First-principles data

Cd3PSb (P3m1), at 2 GPa by DFT-PBEsol → density of states within about 0.2 eV of the Fermi level 0.273 states/eV per atom
Li4Au2PbSn intermetallic (R3m, no. 160) by DFT-PBEsol → density of states within about 0.2 eV of the Fermi level 0.246 states/eV per atom
hafnium tungsten niobium nitride (HfWNbN3) (Imm2, no. 44) by DFT-PBEsol → density of states within about 0.2 eV of the Fermi level 0.395 states/eV per atom
GaNbCGe (R3m) by DFT-PBE → density of states within about 0.2 eV of the Fermi level 0.433 states/eV per atom, mean Fermi velocity 6.043 10⁵ m/s
Cd (R-3m) by DFT (LDA) → density of states within about 0.2 eV of the Fermi level 0.345 states/eV per atom
RhNi2AgAl4 intermetallic (P4/mmm, no. 123) by DFT (LDA) → density of states within about 0.2 eV of the Fermi level 0.421 states/eV per atom
iron nickel boride (FeNiB2) (P21/m, no. 11), under uniaxial strain of -0.75% in the [100] direction by DFT (r2SCAN) → density of states within about 0.2 eV of the Fermi level 0.332 states/eV per atom
NbPbS2 (P63/mmc) by AM05 (remark: doubtful) → density of states within about 0.2 eV of the Fermi level 0.362 states/eV per atom
Au3In2Sn intermetallic (C2/m, no. 12) by PW91 → density of states within about 0.2 eV of the Fermi level 0.287 states/eV per atom
ZrNi (R-3m), at 7.5 GPa by DFT-PBE → density of states within about 0.2 eV of the Fermi level 0.765 states/eV per atom, mean Fermi velocity 4.376 10⁵ m/s
NbSiAs (P4/nmm, no. 129) by DFT-PBE → density of states within about 0.2 eV of the Fermi level 0.211 states/eV per atom
rutile WO2 by DFT-PBE → density of states within about 0.2 eV of the Fermi level 0.280 states/eV per atom